rev-vdW-DF2 gives the band of the symmetric Si-H stretch of SiH2 bonded to two Si (one mode per cell) at the reacting site after the step SiH2(g) → SiH2* (at the two atoms of one dimer (bare Si and bare Si)) on bare Si(001) slab with the (2×1) reconstruction (cell area 2.4 nm²) (remark: not checked against measurements; the product may have lower forms) an infrared band strength per cell for out-of-plane polarisation of 34 km/mol.

PBEsol gives the band of the Si-H stretch of SiH2 bonded to two O (2 modes per cell) at the reacting site after the step O-H* + O-SiH3* → (O)2SiH2* + H2 (earlier: SiH3(NiPr2) binds at O-H and loses NiPr2 as HNiPr2) on a-SiO$_2$ with 4.1 surface OH sites per nm² (cell area 1.5 nm²) (remark: not checked against measurements; one small patch, and a learned potential made the glass; the product may have lower forms) an infrared band strength per cell for out-of-plane polarisation of 56 km/mol.